zinc-blende cadmium telluride, Ta_Cd, using elemental reference phases for the atomic chemical potentials by r2SCAN+rVV10 with HSE06 band edges (remark: not checked against measurements) -> formation energy with Fermi level in mid gap 2.37 eV, most stable charge with Fermi level in mid gap 1 e
cubic ordered AlSb₀.₇₅As₀.₂₅ [P-43m, #215], Ge_As, chemically ordered alloy, elemental reservoirs (Δμ_i = 0 for all species) by r2SCAN+rVV10 with HSE06 band edges (remark: not checked against measurements) -> formation energy with Fermi level in mid gap 1.34 eV, most stable charge with Fermi level in mid gap -1 e
monoclinic Al₇BN₈ [Cm, #8], Cd_Al, ordered alloy, Wyckoff position 4b coordinated by 4 N atoms at 1.90 Å on average, using elemental reservoirs by rev-vdW-DF2 with HSE06 band edges (remark: not checked against measurements) -> formation energy with Fermi level in mid gap 4.70 eV, most stable charge with Fermi level in mid gap -1 e
InAl3P4 [P-43m], interstitial Pd, an ordered alloy, with the pure elements as reservoirs by HSE06 hybrid DFT (remark: a lower state may be missing; a hybrid suits this metal reservoir poorly; not checked against measurements) -> formation energy with Fermi level in mid gap 0.30 eV, most stable charge with Fermi level in mid gap 0.00 e, formation energy with Fermi level at valence band top (charge +1) 0.15 eV, formation energy with Fermi level at valence band top (charge 0) 0.30 eV
2H-molybdenum diselenide [P6₃/mmc, #194], Pdᵢ, using elemental reference phases for the atomic chemical potentials by r2SCAN+rVV10 with HSE06 band edges (remark: a lower state may be missing; not checked against measurements) -> formation energy with Fermi level in mid gap 1.37 eV, most stable charge with Fermi level in mid gap 0.00 e
rhombohedral lanthanum aluminate, Ca_Al, using elemental reference phases for the atomic chemical potentials by rev-vdW-DF2 with HSE06 band edges (remark: not checked against measurements) -> formation energy with Fermi level in mid gap 3.53 eV, most stable charge with Fermi level in mid gap -1 e
cubic ordered Mg₀.₂₅Zn₀.₇₅Se [P-43m, #215], vanadium on the Mg site, chemically ordered alloy, elemental reservoirs (Δμ_i = 0 for all species) by HSE06 hybrid DFT (remark: a hybrid suits this metal reservoir poorly; not checked against measurements) -> formation energy with Fermi level in mid gap 0.81 eV, most stable charge with Fermi level in mid gap 1 e, formation energy with Fermi level at valence band top (charge +1) -0.51 eV, formation energy with Fermi level at valence band top (charge 0) 0.97 eV
magnesium aluminate spinel, Re_Al, using elemental reference phases for the atomic chemical potentials by rev-vdW-DF2 with HSE06 band edges (remark: not checked against measurements) -> formation energy with Fermi level in mid gap 6.53 eV, most stable charge with Fermi level in mid gap 1 e
cubic ordered ZnSe₀.₂₅S₀.₇₅ [P-43m, #215], Pdᵢ, chemically ordered alloy, elemental reservoirs (Δμ_i = 0 for all species) by r2SCAN with HSE06 band edges (remark: a lower state may be missing; not checked against measurements) -> formation energy with Fermi level in mid gap 1.77 eV, most stable charge with Fermi level in mid gap 0.00 e
ordered Hf₀.₅Zr₀.₅O₂ [Cmmm, #65], Pdᵢ, using elemental reference phases for the atomic chemical potentials by rev-vdW-DF2 with HSE06 band edges (remark: a lower state may be missing; not checked against measurements) -> formation energy with Fermi level in mid gap 3.59 eV, most stable charge with Fermi level in mid gap 0.00 e
cubic ordered Ga₀.₈₇₅Al₀.₁₂₅As [F-43m, #216], Ru_Al, chemically ordered alloy, elemental reservoirs (Δμ_i = 0 for all species) by r2SCAN with HSE06 band edges (remark: not checked against measurements) -> formation energy with Fermi level in mid gap 2.61 eV, most stable charge with Fermi level in mid gap 0.00 e
ceria (CeO₂) [Fm-3m, #225], B_O, using elemental reference phases for the atomic chemical potentials by HSE06 hybrid DFT (remark: an unsure finite-size correction; not checked against measurements) -> formation energy with Fermi level in mid gap -2.59 eV, most stable charge with Fermi level in mid gap 5 e, formation energy with Fermi level at valence band top (charge +5) -11.66 eV
cubic ordered Ga₀.₇₅Al₀.₂₅P [P-43m, #215], Ti_Ga, chemically ordered alloy, elemental reservoirs (Δμ_i = 0 for all species) by r2SCAN with HSE06 band edges (remark: not checked against measurements) -> formation energy with Fermi level in mid gap 0.45 eV, most stable charge with Fermi level in mid gap 0.00 e
Dy2O3 [Ia-3], interstitial Fe, with the pure elements as reservoirs by r2SCAN with HSE06 band edges (remark: a lower state may be missing; the guest's 4f shell is frozen; not checked against measurements) -> formation energy with Fermi level in mid gap 2.40 eV, most stable charge with Fermi level in mid gap 2 e
zinc-blende indium antimonide [F-43m, #216], Br_Sb, using elemental reference phases for the atomic chemical potentials by r2SCAN+rVV10 with HSE06 band edges (remark: an unsure finite-size correction; not checked against measurements) -> formation energy with Fermi level in mid gap -0.20 eV, most stable charge with Fermi level in mid gap 2 e
tetragonal ordered In₀.₅Al₀.₅P [P-4m2, #115], Cr_In, using elemental reference phases for the atomic chemical potentials by rev-vdW-DF2 with HSE06 band edges (remark: not checked against measurements) -> formation energy with Fermi level in mid gap 1.12 eV, most stable charge with Fermi level in mid gap 0.00 e